Simulation summary

* tetragonal Hf1 O4 Si1 in #141, boron-for-silicon substitution complexed with a phosphorus-for-silicon substitution: HSE06 hybrid DFT (remark: some electrons of B_Si–P_Si(-4) may be the host's own; B_Si–P_Si(-4) may not be converged) transition level above valence band (-2/-4) 6.65 eV, transition level below conduction band (-2/-4) 0.59 eV